Simulation summary

According to RPBE, hafnium grain-boundary diffusion along the CSL Σ5 (310)[001] symmetric tilt boundary in face-centred cubic rhodium (remark: the same calculation in r2SCAN missed its lab check) has a segregation energy from the Rh lattice interior, most stable bulk site as reference (negative = stable segregation) of -0.65 eV.